Simulation summary

bare Mo(110) versus aminated monoclinic HfO2(001), with 3.8 bridging NH2 and 3.8 bridging OH per nm², initial uptake of Mo(CO)6 with no inhibitor, precursor at 10 Pa / transition-state theory on optB88-vdW//r2SCAN+rVV10 (no better than guessing on published processes) (remark: r2SCAN+rVV10 missed its lab check on sticking probabilities; first steps on ideal surfaces, not a film's selectivity; the limits are for a further step that takes 1 s or no time; the slab has a lower form; this approach missed its lab check on selectivity; uptake on Mo(110) may be too high) / lower limit of log10 of the uptake rate on Mo(110) over that on nitrided HfO2 (150 °C): 6.1 / lower limit of log10 of the uptake rate on Mo(110) over that on nitrided HfO2 (250 °C): 5.9 / lower limit of log10 of the uptake rate on Mo(110) over that on nitrided HfO2 (350 °C): 5.8 / upper limit of log10 of the uptake rate on Mo(110) over that on nitrided HfO2 (150 °C): 12.6 / upper limit of log10 of the uptake rate on Mo(110) over that on nitrided HfO2 (250 °C): 11.0 / upper limit of log10 of the uptake rate on Mo(110) over that on nitrided HfO2 (350 °C): 9.8